First-principles data

With SevenNet-l3i5 (machine-learned potential), we obtain for Ba2Sc2P2N (I4/mmm, No. 139) a G_H of 15.87 GPa, an E_VRH of 40.10 GPa, an elastic tensor component C11 of 132.7 GPa, an elastic tensor component C12 of 42.82 GPa, an elastic tensor component C13 of 3.87 GPa and an elastic tensor component C33 of 15.45 GPa. With DFT (PBEsol), we obtain for Cs2AuBr (P4/mmm, No. 123) a m_e* of 0.31 m₀. With BEEF-vdW, we obtain for stannite Cu2CdGeSe4 a lowest zone-center optical phonon frequency (negative if imaginary) of 44.62 cm⁻¹. With WC, we obtain for Zn2SnTe4 (I-4) a theoretical minimum direct band gap of 0.358 eV. With r2SCAN+D3(BJ)-ATM, we obtain for Ba3Lu2S6 (I4/mmm) a directionally averaged hole effective mass (harmonic mean) of 0.697 m₀. With revTPSS, we obtain for Cd2SnPbSb4 (I-4) a theoretical bandgap of 0.0 eV. With hybrid DFT (HSE06), we obtain for Zr5Cd (P4/mmm, No. 123) a theoretical bandgap of 0.0 eV. Calculations on FrYTe2 (P63/mmc) with PET-MAD-S 1.6 (machine-learned potential) yield a mean atomic volume of 40 Å3/atom. Calculations on LiSr2AgO4 (P4/mmm) with HSEsol yield a theoretical minimum direct band gap of 2.489 eV, a G_H of 54.19 GPa, an E_VRH of 138.1 GPa, an elastic tensor component C11 of 260.3 GPa, an elastic tensor component C12 of 46.33 GPa and an elastic tensor component C13 of 34.98 GPa. Calculations on TiRh2Zn (P4/mmm, No. 123) with DFT (PBEsol) yield a N(E) within ~0.2 eV of E_F of 0.296 states/eV per atom, a mean Fermi speed of 2.614 10⁵ m/s, a G_H of 78.57 GPa, an E_VRH of 209.5 GPa, an elastic tensor component C11 of 283.6 GPa and an elastic tensor component C12 of 207.1 GPa. With DFT (r2SCAN), we obtain for SrCu3O4 (Cmmm, No. 65) a theoretical bandgap of 0.5 eV. Calculations on TaC (Cmcm, No. 63) (on the lattice of TaB) with WC yield a theoretical bandgap of 0.0 eV. Calculations on Zn4S3Te (R3m) (-1.5% uniaxial strain along [0001]) with hybrid DFT (HSE06) (remark: without LO-TO splitting) yield an ω_max(Γ) of 340 cm⁻¹. With r2SCAN+rVV10, we obtain for Zr3PdPtNiAl3 (P-6, No. 174) (remark: doubtful: it includes the strain energy of another functional's geometry) a formation enthalpy of -0.9 eV atom⁻¹. With rVV10, we obtain for NiPtAl2 (P4/mmm) (+0.8% uniaxial strain along [001]) (remark: without LO-TO splitting) an ω_max(Γ) of 323 cm⁻¹. Calculations on TaIrCoNi (I-4m2, No. 119) with DFT (LDA) yield a magnetic moment of 0.2 μ_B/atom.